Crystal & Space group & Method & Remark & Formation energy [eV/atom] & observed \\
\hline
ZnPbF6 & R-3 & vdW-DF2 & doubtful: it includes the strain energy of another functional's geometry & -2.20 & - \\
LaY2AlO6 & R3 & DFT-LDA & doubtful: it includes the strain energy of another functional's geometry & -3.69 & - \\
Ag$_{3}$Pd$_{2}$Pt & P$\bar{3}$m1 & r2SCAN+SOC & doubtful: it includes the strain energy of another functional's geometry & -0.03 & - \\
Co$_{4}$CuFePd$_{5}$Pt & Pm & MACE-MPA-0 (machine-learned potential) & - & -0.01 & - \\
C$_{3}$N$_{4}$Ti$_{2}$W$_{5}$ & P3m1 & vdW-DF-cx & doubtful: it includes the strain energy of another functional's geometry & -0.65 & - \\
BaO$_{6}$Ta$_{2}$ & P$\bar{3}$1m & MACE-MPA-0 (machine-learned potential) & - & -3.19 & - \\
Be$_{3}$Cr$_{4}$Ru$_{8}$Sn & Pm$\bar{3}$m & MACE-MPA-0 (machine-learned potential) & - & -0.07 & - \\
LaMg$_{2}$Pt$_{2}$ & I4/mmm & SevenNet-l3i5 (machine-learned potential) & - & -0.93 & - \\
SnZr$_{2}$ & I4/mmm & DFT (PBEsol) & - & -0.49 & - \\
CuGaO$_{4}$Sn$_{2}$ & C2/m & r2SCAN+D3(BJ)-ATM & - & -1.38 & - \\
AuCu$_{8}$ & I4/mmm & r2SCAN+SOC & doubtful: it includes the strain energy of another functional's geometry & -0.02 & - \\
PbSO3 & P21/m & DFT-LDA & doubtful: it includes the strain energy of another functional's geometry & -1.57 & PbSO3 (phase not stated): formation enthalpy -669.9 kJ/mol (298 K) \\